compound	space group	system	theory	remark	result	measured
orthorhombic LiAuO	#70	-	MACE-MPA-0 (machine-learned potential)	-	V/N 13.2 A^3/atom	-
monoclinic InGaAl8P10	#8	-	r2SCAN+rVV10	-	computed smallest direct gap 1.766 eV	-
rhombohedral ReRu	#166	-	MACE-MPA-0 (machine-learned potential)	-	ΔE_f 0.05 eV atom⁻¹	-
SnGe	I-4m2	-	PBEsol+SOC	-	density of states within about 0.2 eV of the Fermi energy 0.426 states/eV per atom; mean Fermi velocity ⟨v_F⟩ 12.53 10⁵ m/s	-
MnCl3	-	sheet	r2SCAN meta-GGA	-	maximum local spin moment 3.811 μ_B	-
orthorhombic Ti3NiSi4	#25	under 8 GPa pressure	AM05	-	computed band gap 0.00 eV	-
monoclinic Be2NiZnAl2	#6	under 12 GPa pressure	DFT (PBE)	-	density of states within about 0.4 eV of the Fermi energy 0.300 states/eV per atom	-
cubic Cd	#225	-	PBE+SOC	-	density of states within about 0.2 eV of the Fermi energy 0.366 states/eV per atom; arithmetic mean of the Voigt and Reuss shear moduli 5.70 GPa; aggregate Young's modulus Y (VRH) 16.45 GPa; elastic tensor component C11 70.93 GPa; elastic tensor component C12 38.41 GPa; elastic tensor component C44 2.30 GPa	Cd (P63/mmc): shear modulus = 24.132 GPa (cast); Cd (close-packed hexagonal, P63/mmc): Young's modulus = 55 GPa
4H-SiC	#186	+1% strain along the [0001] axis, no transverse cell relaxation	HSE06@PBE	-	computed smallest direct gap 4.370 eV	unstrained SiC (3C, F-43m): smallest direct gap = 6.0 eV (298 K)
tetragonal WTaGeSi3	#99	[100]–[001] shear strain: +4.5%	DFT (PBE)	doubtful: it includes the strain energy of another functional's geometry	total energy per atom referenced to zero strain 18.46 meV/atom	-
monoclinic ordered Ta0.125Nb0.875P	#10	-	DFT (PBEsol)	-	crystal density 7.047 g/cc; avg. NN distance r_NN 2.461 Å; unit-cell parameter a 6.180 Å; cell parameter along the b axis 3.551 Å; lattice parameter c 11.74 Å; interaxial angle β in the conventional cell 99.20 deg	-
trigonal ordered Sn0.25Si0.25Ge0.5	#156	-	DFT (PBE)	-	unit-cell parameter a 4.174 Å; lattice parameter c 13.73 Å; crystal density 4.681 g/cc; avg. NN distance r_NN 2.510 Å	-
RhCuAl4	I422	-	DFT (PBE)	-	unit-cell parameter a 6.040 Å; lattice parameter c 5.058 Å; crystal density 4.938 g/cc; avg. NN distance r_NN 2.569 Å; shortest center-to-vertex distance in the Rh coordination polyhedron 2.529 Å; longest Rh–X distance (X = first-shell neighbor) 2.589 Å	-
orthorhombic ordered AlAs0.75Sb0.25	#38	-	DFT (PBE)	-	incompressibility 62 GPa	-
ilmenite CdSnO3	-	-	DFT (PBEsol)	-	crystal density 7.173 g/cc; avg. NN distance r_NN 2.088 Å; unit-cell parameter a 5.475 Å; lattice parameter c 14.94 Å; min. NN distance for Sn 2.055 Å	a = 5.454, c = 14.968 Å (ilmenite); CdSnO3 (perovskite type, Pnma): density = 7.615 g/cm³ (X-ray cell volume)
monoclinic InAl3NAs3	#8	+3% isotropic strain within the (001) plane	GFN1-xTB (tight binding)	-	total energy per atom referenced to zero strain 7.181 meV/atom; avg. in-plane stress (+ = tension) 1.870 GPa	-
TaW3S8	Pmm2	-1% biaxial strain in the (010) plane	GFN1-xTB (tight binding)	-	V/N 16.6 A^3/atom	-
tetragonal ordered FeS0.25Te0.75	#107	under 3 GPa pressure	r2SCAN+rVV10	-	density of states within about 0.2 eV of the Fermi energy 0.570 states/eV per atom; degree of spin polarisation around E_F 23.76 %; maximum local spin moment 2.370 μ_B	-
Cr3SnO8	C2/m	-	MACE-MPA-0 (machine-learned potential)	-	incompressibility 175 GPa	-
Ga2PAs	P-4m2	+1% biaxial strain in the (100) plane	DFT (PBEsol)	-	computed smallest direct gap 0.856 eV	GaP0.5As0.5 (alloy, F-43m): smallest direct gap = 2.04 eV (polycrystal, 1e+17 carriers per cm³, 300 K, electroreflectance)
Y6InAlN8	P-42m	-	rVV10	-	computed smallest direct gap 0.647 eV	-
Ag5As	R32	-0.8% biaxial strain in the (0001) plane	PBE+D3	doubtful: it includes the strain energy of another functional's geometry	total energy per atom referenced to zero strain 2.132 meV/atom	-
BaCaTi2O6	P4mm	-	MACE-MPA-0+D3(BJ) (machine-learned potential)	-	arithmetic mean of the Voigt and Reuss shear moduli 53.26 GPa; aggregate Young's modulus Y (VRH) 140.0 GPa; elastic tensor component C11 318.3 GPa; elastic tensor component C12 84.44 GPa; elastic tensor component C13 81.46 GPa; elastic tensor component C33 122.8 GPa	-
ZB InP	-	[110] axis strained uniaxially by -2.25%	DFT (PBEsol)	-	total energy per atom referenced to zero strain 3.671 meV/atom; tension-positive uniaxial stress -2.051 GPa	-